GGA-PBE gives Si<sub>3</sub>GeSn<sub>2</sub>(100) [Imm2] (6.2-Å-thick slab passivated with hydrogen) an electron affinity of 3.40 eV.
GGA-PBEsol gives a neutral vacancy on the Pb sublattice (8-fold site) in shandite (Ni<sub>3</sub>Pb<sub>2</sub>S<sub>2</sub>) (28 atoms per supercell) (remark: doubtful) a total spin moment m<sub>s</sub> of the cell of 0.478 μ_B and a largest on-site spin moment of 0.041 μ_B.
rev-vdW-DF2 gives Te incorporated on the Br sublattice in Na<sub>4</sub>PBr [R-3m] (substitution level 1/4) a calculated ε(lowest unoccupied) − ε(highest occupied) of 0.000 eV.
GGA-PBE gives neutral interstitial Li in ordered Sn<sub>0.5</sub>Ge<sub>0.25</sub>Si<sub>0.25</sub> [P3m1] (36 atoms per supercell) a largest displacement magnitude among host-lattice atoms of 0.102 Å.
GGA-PBE gives a neutral vacancy on the Ge sublattice (next to 4 Ge) in PbSiGe<sub>2</sub> [P3m1] (32 atoms per supercell) (remark: doubtful) a mean density of states in a window of roughly ±0.4 eV centred on E<sub>F</sub> of 0.252 states/eV per atom.
GGA-PBEsol predicts that a neutral O vacancy (next to 2 Ni and 1 Sb) in NiSb2O4 [P42/mbc] (28-atom cell) (remark: not the ground state) has a mean radial displacement of the defect's first coordination shell (positive outward) of -0.183 Å and a largest displacement magnitude among host-lattice atoms of 0.407 Å.
GGA-PBEsol predicts that a neutral vacancy on the O sublattice (site 1 of 6) in MgZn<sub>5</sub>O<sub>6</sub> [P3m1] (36-atom supercell, referenced to the pure elements) (remark: doubtful: it includes the strain energy of another functional's geometry) has a defect formation enthalpy ΔH<sub>f</sub> of 4.12 eV.
GGA-PBEsol gives HfSnO<sub>4</sub> [P2<sub>1</sub>/m] a cell length a of 5.440 Å, a b lattice parameter of 3.454 Å, a c lattice constant of 7.529 Å, a mass density of 8.637 g/cm³, a mean nearest-neighbor separation of 2.040 Å and a β (conventional cell) of 101.0 deg.